Computed values

r2SCAN+rVV10//rev-vdW-DF2 gives cyclo[C(CHCH₂)CHCHCHCH](ads) on NiAl(100), Al-terminated (remark: the same calculation in rev-vdW-DF2 missed its lab check) a formation energy relative to CH₄(g) and H₂(g) of 5.84 eV.
DFT (r2SCAN) predicts that an As vacancy near the interface of Al₂O₃ on an As-terminated In₀.₅Ga₀.₅As(001) surface (6.8 Å into the In0.5Ga0.5As from interface 1, the upper As-terminated (001) face of In0.5Ga0.5As against Al2O3, at a site bonded to 2 Ga + 2 In, Fermi level at the VBM of In0.5Ga0.5As, against grey As) (remark: one site in one model; includes a wider rearrangement of the stack; not checked against measurements) has a defect formation energy E_f for q = -2 of 4.04 eV.
HISS gives O interstitial near the o-Hf₀.₅Zr₀.₅O₂(100)/a-Al₂O₃ interface (0.6 Å into the orthorhombic Hf0.5Zr0.5O2 from interface 1, bonded to 1 Hf + 1 O + 1 Zr at charge 0, bonded to 2 Al + 1 Hf + 1 Zr at charge -2, Fermi level at the VBM of orthorhombic Hf0.5Zr0.5O2, against O2 molecules) (remark: one site in one model; the defect moves or rebonds away from this site; its depth differs with its charge; not checked against measurements) a defect formation energy E_f for q = -2 of 7.30 eV.
RPBE//rev-vdW-DF2 predicts that Ir(CH₃C(O)CHC(CH₂)O)(CO)₂ adsorbed on the Ir(100) surface (remark: the same calculation in rev-vdW-DF2 missed its lab check) has a formation energy referenced to solid Ir and gas-phase CH₄, H₂O and H₂ of 9.22 eV.
HISS predicts that interstitial O near the Si(111)/SiO₂ interface (d = 0.5 Å into Si, interface 2, q = 0: bonded to 2 Si, q = -2: bonded to 2 Si, EF at VBM of Si, referenced to O₂ molecules) (remark: one site in one model; its depth differs with its charge; not checked against measurements) has a defect formation energy E_f for q = -2 of 2.63 eV.
RPBE//rev-vdW-DF2 gives HfHCp(NH)Cl adsorbed on Hf/N-terminated HfN(100) (remark: the same calculation in rev-vdW-DF2 missed its lab check) a formation energy w.r.t. Hf(s) + CH₄(g) + HCl(g) + NH₃(g) + H₂(g) of 1.64 eV.
HISS predicts that the hydrogen interstitial (H_i) in the vicinity of the interface between HfO₂/SiO₂ and Si₀.₇₅Ge₀.₂₅(001) coherently strained to silicon (0.3 Å into the amorphous SiO2 from interface 4, the lower (001) face of Si0.75Ge0.25 against SiO2, bonded to 1 O at charge +1, bonded to 1 Si at charge -1, Fermi level at the VBM of Si0.75Ge0.25, against H2 molecules) (remark: one site in one model; its depth differs with its charge; not checked against measurements) has a defect formation energy E_f for q = +1 of 0.03 eV.
DFT (r2SCAN) predicts that interstitial oxygen close to the interface of m-HfO₂(001) with amorphous SiO₂ (5.2 Å into the amorphous SiO2 from interface 2, bonded to 1 O + 2 Si at charge +1, bonded to 2 Si at charge -2, Fermi level at the VBM of monoclinic HfO2, against O2 molecules) (remark: one site in one model; the defect moves or rebonds away from this site; not converged with the cell's size; not checked against measurements) has a defect formation energy E_f for q = -2 of 4.50 eV.
DFT (r2SCAN) predicts that interstitial oxygen close to the interface between Al₂SiO₅ and GaN(0001) (3.1 Å into the amorphous Al2SiO5 from interface 2, the N face, (000-1), of GaN against Al2SiO5, bonded to 1 Al + 1 O at charge +1, bonded to 1 Al + 1 Si at charge -2, Fermi level at the VBM of GaN, against O2 molecules) (remark: one site in one model; includes a wider rearrangement of the stack; the defect moves or rebonds away from this site; not checked against measurements) has a defect formation energy E_f for q = -2 of 3.08 eV.
DFT (r2SCAN) gives O_i near the a-SiO₂/a-InGaZnO₄ interface (6.2 Å into the amorphous SiO2 from interface 2, bonded to 1 O + 1 Si at charge 0, Fermi level at the VBM of amorphous InGaZnO4, against O2 molecules) (remark: one site in one model; not checked against measurements) a defect formation energy E_f for q = 0 of 1.58 eV.
HISS predicts that F interstitial in an amorphous In-Zn mixed oxide (In:Zn = 1:1 by moles of metal) (site where it relaxes to a fluoride ion in the -1 charge state, F coordinated to Zn (2.06 Å) and In (2.12 Å), Fermi level at the CBM, relative to ½F₂) (remark: a learned potential made the glass; not checked against measurements; one site in one model; includes a lasting rearrangement of the glass) has an E^f (q = -1) of -3.99 eV.
DFT (r2SCAN) predicts that interstitial H near the Ge(001)/GeO₂ interface (interface 2, 1.9 Å deep in a-GeO₂, charge +1 with 1 O neighbours, charge -1 with 1 Ge neighbours, Fermi energy at the germanium valence-band top, H₂-molecule reservoir) (remark: one site in one model; its rebonding leaves an atom further out short of a bond; not checked against measurements) has a defect formation energy E_f for q = -1 of 1.00 eV.
rev-vdW-DF2 gives Zr(CH3C(CH2)CH3)I3 adsorbed on Al-terminated D023-ZrAl3(110) (remark: this method missed its lab check) a formation energy referenced to solid Zr and gas-phase CH₄, HI and H₂ of -3.65 eV.
RPBE//rev-vdW-DF2 predicts that EtCp adsorbed on Al-terminated Ni2Al3(10-11) (remark: the same calculation in rev-vdW-DF2 missed its lab check) has a formation energy relative to CH₄(g) and H₂(g) of 7.31 eV.
DFT (r2SCAN) gives O_i in a melt-quenched a-InGaZnO₄ model, dT/dt = -270 K/ps during the quench (site where it relaxes to a peroxide ion at charge 0, O bonded to Zn (1.94, 1.98 Å) and its partner O to Zn (1.93 Å), In (2.15 Å), EF at the conduction band bottom, against ½O₂) (remark: a learned potential made the glass; not checked against measurements, and a related check on crystals missed; one site in one model; includes a lasting rearrangement of the glass) an E^f (q = -2) of -0.53 eV.
HISS predicts that missing O atom near the interface of amorphous La₂O₃ with amorphous SiO₂ (in a-La₂O₃ 2.2 Å from interface 2, at a site bound to 4 La, Fermi energy at the a-La₂O₃ valence-band edge, against the isolated O₂ molecule) (remark: one site in one model; not converged with the cell's size; a lower structure may be missing; not checked against measurements) has a defect formation energy E_f for q = +2 of -2.13 eV.
HISS gives interstitial O near the interface of Hf₀.₅Zr₀.₅O₂/SiO₂ on Si(001) (1.7 Å into the amorphous Hf0.5Zr0.5O2 from interface 2, the first interface of SiO2 with Hf0.5Zr0.5O2, bonded to 1 Si + 1 Zr at charge -2, Fermi level at the VBM of Si, against O2 molecules) (remark: one site in one model; the defect moves or rebonds away from this site; not checked against measurements) a defect formation energy E_f for q = -2 of -1.81 eV.
HISS gives In_i near the a-HfO₂/a-In₃GaZn₂O₈ interface (0.5 Å into the amorphous HfO2 from interface 1, bonded to 5 O at charge +3, bonded to 5 O + 1 Zn at charge +1, Fermi level at the VBM of amorphous In3GaZn2O8, against tetragonal In) (remark: one site in one model; includes a wider rearrangement of the stack; the defect moves or rebonds away from this site; a hybrid's energy for a metal is a doubtful reference; not checked against measurements) a defect formation energy E_f for q = +3 of -6.47 eV and a defect formation energy E_f for q = +2 of -2.56 eV.
rev-vdW-DF2 gives SiFN(CH₃)₂ bound to the Si-terminated (210) face of HfSi (unit cell with b < c < a) (remark: this method missed its lab check) a formation energy, gas references CH₄, NH₃, SiH₄, HF and H₂ of -1.06 eV.
optB88-vdW//rev-vdW-DF2 gives CF adsorbed on Rh(100) (remark: the same calculation in rev-vdW-DF2 missed its lab check) a formation energy w.r.t. CH₄(g) + HF(g) + H₂(g) of 0.96 eV.
HISS gives interstitial O at the interfaces of SiO₂ with both polar surfaces of 4H-SiC (2.2 Å into the 4H-SiC from interface 2, the C face, (000-1), of 4H-SiC against SiO2, bonded to 3 Si at charge +2, bonded to 1 C + 2 Si at charge -2, Fermi level at the VBM of 4H-SiC, against O2 molecules) (remark: one site in one model; involves a charge that breaks a bond of the interface's own; not checked against measurements) a defect formation energy E_f for q = -1 of 2.88 eV and a defect formation energy E_f for q = -2 of 6.32 eV.
DFT (r2SCAN) predicts that interstitial C near the interface of Al2O3 on 4H-SiC(0001) (5.4 Å into the 4H-SiC from interface 2, the C face, (000-1), of 4H-SiC against Al2O3, bonded to 1 C + 2 Si at charge +2, bonded to 4 Si at charge -2, Fermi level at the VBM of 4H-SiC, against graphite) (remark: one site in one model; not checked against measurements) has a defect formation energy E_f for q = +1 of 4.96 eV and a defect formation energy E_f for q = 0 of 6.15 eV.
HISS predicts that O_i near the SiO₂/Si₀.₇₅Ge₀.₂₅(110) interface, Si₀.₇₅Ge₀.₂₅ strained to Si (3.3 Å into the amorphous SiO2 from interface 1, bonded to 2 Si at charge 0, bonded to 2 Si at charge -2, Fermi level at the VBM of Si0.75Ge0.25, against O2 molecules) (remark: one site in one model; its rebonding leaves an atom further out short of a bond; not converged with the cell's size; not checked against measurements) has a defect formation energy E_f for q = -2 of -0.53 eV.
hybrid DFT (HSE06) predicts that interstitial H near the Ge(001)/Al₂O₃ interface (6.8 Å into the Ge from interface 2, the lower (001) face of Ge against Al2O3, bonded to 2 Ge at charge +1, bonded to 1 Ge at charge -1, Fermi level at the VBM of Ge, against H2 molecules) (remark: one site in one model; not converged with the cell's size; not checked against measurements) has a defect formation energy E_f for q = 0 of 1.66 eV.